Calculated properties

* tetragonal Ti₂Te [I4/mmm], lead replacing titanium (PbTi), 1 in 18: rev-vdW-DF2 N(E) within ~0.4 eV of EF 0.975 states/eV per atom
* tetragonal Ni₂ZrGe₂ [I4/mmm]: r2SCAN N(E) within ~0.4 eV of EF 0.625 states/eV per atom